1. Ge(100)(2×1)-I, one I atop each dimer atom, etch step (*Ge)2(*GeI)GeI + Cl2(g) → (*Ge)2GeICl + *GeICl (Cl2 breaking the Ge-Ge dimer bond), 1.28 nm² supercell: r2SCAN+rVV10 change in zero-point energy on adsorption, before reaction 0.01 eV, change in zero-point energy from the separated reactants to the product 0.02 eV
2. α-cristobalite SiO₂(101) surface with 4.9 single silanol groups/nm², reaction O-InMe2* + H2O2 → O-InMe(OMe)* + H2O (oxidant's insertion; following O-H* + InMe3 → O-InMe2* + CH4; the grafted In is bonded to one O and one OH of the surface), cell area 1.63 nm²: r2SCAN+rVV10 ΔZPE_ads (pre-reaction state) 0.09 eV
3. H-covered Si(001)-2×1, reaction GeCl4(g) + H* → GeCl3* + HCl(g) (exchange with a surface group; the two bonds swap partners) at a surface Ge atom next to Si, 2.36 nm² cell: r2SCAN+rVV10 ΔZPE_ads (pre-reaction state) 0.02 eV, reaction zero-point energy change ΔZPE (infinitely separated reactants to infinitely separated products) -0.04 eV
4. otherwise hydrogen-terminated Si(001)-2×1 surface, reaction In(CH3)3(g) → In(CH3)2* + CH3* (dissociative adsorption) at the two atoms of one dimer (bare Si and bare Si), cell area 2.36 nm²: r2SCAN+rVV10 ΔZPE_ads (pre-reaction state) 0.03 eV, zero-point-energy change from the separated reactants to the product 0.09 eV
5. hydroxylated monoclinic HfO2(-111), with 2.3 terminal OH and 2.3 bridging OH per nm², reaction O-H* + Cu(hfac)(vtms) → O-Cu(vtms)* + Hhfac (first ligand exchange; vtms = vinyltrimethylsilane), 1.31 nm² cell: r2SCAN+rVV10 (remark: a bond of the adsorbed molecule has already changed; other bonds change too) zero-point vibrational contribution to ΔE_ads in the pre-reaction state 0.04 eV